Calculated properties

Calculations on hydrogen interstitial (H_i) in amorphous Ga<sub>2</sub>O<sub>3</sub> (charge +1, as a hydroxyl whose O is bonded to Ga at 1.88 Å, Ga at 1.96 Å, with the next O 1.86 Å from H) with r2SCAN (remark: a learned potential made the glass; this method's wavenumbers just missed their lab check) yield a harmonic O–H stretch wavenumber of 3391 cm-1, a length of the O–H bond of 0.982 Å and a Bader charge of the hydrogen atom of 0.63 e.
Calculations on a-In-Ga-Zn-O (In:Ga:Zn = 3:1:1) containing an H_i defect (charge -1, as a hydroxyl whose O is bonded to Ga at 2.07 Å, Ga at 2.23 Å, In at 2.26 Å, with the next O 1.82 Å from H) with r2SCAN (remark: a learned potential made the glass; this method's wavenumbers just missed their lab check) yield a harmonic O–H stretch wavenumber of 3319 cm-1, a length of the O–H bond of 0.984 Å and a Bader charge of the hydrogen atom of 0.60 e.
Calculations on hydrogen interstitial (H_i) in amorphous In-Zn oxide with In:Zn = 1:2 (charge -1, as a hydroxyl whose O is bonded to Zn at 2.04 Å, Zn at 2.06 Å, Zn at 2.10 Å, with the next O 2.38 Å from H) with r2SCAN (remark: a learned potential made the glass; this method's wavenumbers just missed their lab check) yield a harmonic O–H stretch wavenumber of 3650 cm-1, a length of the O–H bond of 0.970 Å and a Bader charge of the hydrogen atom of 0.56 e.
With r2SCAN, we obtain for interstitial H in amorphous InGaZnO4 of low density (4.75 g/cm³) (charge -1, as a hydroxyl whose O is bonded to Zn at 1.90 Å, In at 2.15 Å, with the next O 1.72 Å from H) (remark: a learned potential made the glass; this method's wavenumbers just missed their lab check) a harmonic O–H stretch wavenumber of 3200 cm-1, a length of the O–H bond of 0.989 Å and a Bader charge of the hydrogen atom of 0.63 e.